Calculated properties

scalar-relativistic CCSD(T) run on single gas-phase pair of neutral He and Xe atoms, lowest electronic state found, relative to the separated-atom limit (remark: the same calculation in r2SCAN missed its lab check on noble gases' repulsion below 80 eV; less sure, as one determinant describes the pair poorly) finished: potential energy of interaction with the atoms 0.1 Å apart = 7221.4 eV, potential energy of interaction with the atoms 0.125 Å apart = 5004.1 eV
r2SCAN+rVV10 on rescaled rev-vdW-DF2 geometries run on Mo(110) with one Mo atom 4.4 Å below the surface replaced by Ta (remark: the same calculation in rev-vdW-DF2 missed its lab check on pure metals) finished: Ta-for-Mo substitution energy vs. solid tantalum and molybdenum = -0.58 eV
r2SCAN+rVV10 run on hydrogenated a-SiC containing 42 atom % H (Si40C44H60 supercell), one N2 molecule, bottleneck in one glass cell, ring composition 12 Si + 12 C, center-to-nearest-atom distance 1.37 Å in the unperturbed host, shortest contact r(N···H) = 2.19 Å (remark: not checked against measurements; the glass is a bond-switching model) finished: gas permeation barrier, taken as the maximum insertion energy along the easiest path through the glass with respect to the free gas = 2.19 eV, migration barrier from the lowest-energy site to the highest saddle point on the most favorable path through the glass = 1.88 eV, ZPE correction to the activation energy of permeation = 0.06 eV
r²SCAN run on amorphous In-Zn mixed oxide with a molar In-to-Zn ratio of 1:1, O atom (bonded to 4 Zn at 1.91 to 1.95 Å), defect-free, melt-quenched sample 3 (remark: such values missed their lab check; a learned potential made the glass) finished: ¹⁷O QCC (C_Q) = 2.59 MHz, electric field gradient asymmetry parameter = 0.28